rock-salt YN in Fm-3m, No. 225, neutral nitrogen vacancy, 32-atom cell, Y-rich by AM05 (remark: doubtful: it includes the strain energy of another functional's geometry) → formation energy -0.29 eV
Pb2CGe in R3m, No. 160 by PET-OMat-S (machine-learned potential) → volume 23.1 Å³/atom
molybdomenite (PbSeO3), (001) face, 12.8 Å film by GGA-PBE → mean distance to the nearest neighbour 1.886 Å, distance between the film's outermost nuclei 11.11 Å, shortest distance between two atoms 1.680 Å
Ge3Si(11-20) surface in P3m1, No. 156, 7.9 Å film, hydrogen-capped by DFT-LDA → computed smallest direct gap 1.778 eV
Ga2AlSbAs2 in Imm2, No. 44 by PBE+rVV10L → computed smallest direct gap 0.420 eV
CoF3(10-10) surface in R-3c, No. 167, 5.9 Å film by PET-OMat-S (machine-learned potential) (remark: not the ground state) → surface energy 0.33 J/m2
Cu2ZnSiSe4 in I-4, Al substituting for Zn, 1 in 4 by SevenNet-l3i5 (machine-learned potential) → substitution energy -0.15 eV
Si6ON7 in Pm, No. 6, close pair by GGA-PBE → computed widest gap near the Fermi level 2.575 eV, computed gap between filled and empty levels 2.575 eV
3C-SiC(110) surface in F-43m, No. 216, 6.2 Å film, hydrogen-capped by PBEsol+D3 → ionization energy 5.08 eV
PbFCl-type BiOBr, free-standing 2D crystal, 1 layer by r²SCAN → electron affinity 4.70 eV
Pt4GeSi3 in Pmn21, neutral Ge vacancy, 32-atom cell by DFT-LDA → density of states within about 0.4 eV of the Fermi level 0.242 states/eV per atom
In6Al2P6SbAs in Cm, No. 8 by LAK (remark: doubtful: it includes the strain energy of another functional's geometry) → formation energy -0.46 eV/atom
Al2NP in P3m1 by GGA-PBEsol → lattice constant a 3.455 Å, lattice constant c 5.780 Å
InGaN2(010) surface in Pmc21, No. 26, 11.8 Å film by GGA-PBE → ionization energy 5.09 eV
CoAgAl2 in P4/mmm, (110) surface, 4.0 Å film by DFT-LDA (remark: doubtful) → work function 4.82 eV
ZrWN2 in P-6m2, No. 187 by GGA-PBEsol → lattice constant a 3.637 Å, lattice constant c 4.378 Å, density 10.04 g/cm³, mean distance to the nearest neighbour 2.100 Å, shortest distance between two atoms 2.100 Å
CoAgCu3(010) surface in Imm2, No. 44, 3.7 Å film by EAM (force field) → surface energy 1.61 J/m2
Ga2Al3Sb5(100) surface in Imm2, No. 44, 6.5 Å film by r²SCAN → electron affinity 4.74 eV
beta-Si3N4 in P63/m, (0001) surface, 7.3 Å film by GGA-PBE → electron affinity 3.91 eV; vs experimental value: Si3N4 (amorphous): electron affinity 2.1 eV
tetragonal SiS2(110) surface in I-42d, No. 122, 12.0 Å film by HSE06@PBE → computed band gap 3.59 eV
PdNiSi2(001) surface in P21/m, No. 11, 11.9 Å film by r²SCAN (remark: doubtful: it includes the strain energy of another functional's geometry) → surface energy 1.79 J/m2
Zn6S5Te in Cm, No. 8, indium substituting for zinc (site 5 of 6), 1 in 12 by HSEsol (remark: doubtful) → computed widest gap near the Fermi level 0.794 eV, net spin moment of the cell 0.000 μB, largest spin moment on one atom 0.000 μB
InGaSbBi in R3m by PET-MAD-S 1.6 (machine-learned potential) → formation energy -0.11 eV/atom
A-type Y2O3(11-20) surface in P-3m1, No. 164, 5.5 Å film by HSE06@PBE → ionization energy 5.06 eV
HfZr2TiO8 in C222, No. 21 by PBE0 → computed widest gap near the Fermi level 5.324 eV, computed gap between filled and empty levels 5.324 eV
CdZnTe2(010) surface in Cm, No. 8, 8.8 Å film by HSE06@PBE → electron affinity 3.41 eV
InGaSb2(11-20) surface in P3m1, No. 156, 8.9 Å film by GGA-PBEsol → ionization energy 4.80 eV
TaW2 in Fmmm, No. 69, neutral tungsten on the tantalum site, under -1.2% of biaxial strain in the (001) plane ({110} on the underlying cubic axes), 36-atom cell, Ta-rich by SevenNet-l3i5 (machine-learned potential) → formation energy 0.09 eV
Sb2SSeTe, neutral tellurium vacancy (6-fold site) in a sheet, 20-atom cell, from the pure elements by GGA-PBEsol → formation energy 1.47 eV
Cd2SSe in P-4m2, No. 115, iodine substituting for sulfur, under +3% of biaxial strain in the (001) plane, 1 in 8 by GGA-PBE (remark: doubtful: it includes the strain energy of another functional's geometry) → substitution energy 0.67 eV
TaNbP2 in Cm, No. 8, neutral tantalum interstitial, 36-atom cell by r²SCAN → density of states within about 0.4 eV of the Fermi level 0.314 states/eV per atom
HfZrNbN3 in P3m1, No. 156 by GGA-PBE → formation energy -1.46 eV/atom